DFT results

Q: What does transition-state theory on r2SCAN+rVV10 give for MoF6 adsorbed on (-111) facet of monoclinic HfO2 bearing 2.3 terminal and 6.9 bridging chlorine atoms per square nanometer (lateral cell area 1.31 nm², under 10 Pa of gas) (remark: not checked against measurements; includes the strain of a crowded layer)?
A: The lg θeq for molecular adsorption at 250 °C, with no reactions considered is -8.9.

Q: What does transition-state theory on ωB97M-V//r2SCAN+rVV10 give for H2 adsorbed on O-Ru(C5H5)*-bearing amorphous Ta2O5 (4.7 OH per nm²) from O-H* + Ru(C5H5)2 → O-Ru(C5H5)* + C5H6 (lateral cell area 1.27 nm², under 10 Pa of gas) (remark: not checked against measurements; a bond of the adsorbed molecule is much longer than in the gas; one patch of a glass that a learned potential made; the reference surface relaxed to a lower form; the slab has a lower form)?
A: The lg θeq for molecular adsorption at 250 °C, with no reactions considered is -5.8.

Task: estimate the transition-state theory on optB88-vdW//r2SCAN+rVV10 result for tricarbonyl(trimethylenemethane)ruthenium adsorbed on a full inhibitor layer of benzoic acid (bound by PhCOOH → C7H5O2* + ½ H2; 5.6 per nm²) on bare TiN(100) (1.78 nm² cell, gas at 10 Pa) (remark: not checked against measurements; with estimated vibrations).
Answer: lg θeq for molecular adsorption at 250 °C, with no reactions considered -9.4

Task: estimate the transition-state theory on rev-vdW-DF2//r2SCAN+rVV10 result for H2 adsorbed on a full inhibitor layer of (dimethylamino)dimethyl(octyl)silane (bound by SiMe2(nOct)(NMe2) + H* → SiC10H23* + C2H7N; 0.7 per nm²) on methylated amorphous SiO2 (a model of SiOCH), with 2.8 Si-CH3 and 1.4 OH per nm² (1.45 nm² cell, gas at 10 Pa) (remark: r2SCAN+rVV10 missed its lab check on layers' densities and losses; one patch of a glass that a learned potential made; the slab may have a lower form).
Answer: lg θeq for molecular adsorption at 250 °C, with no reactions considered -7.8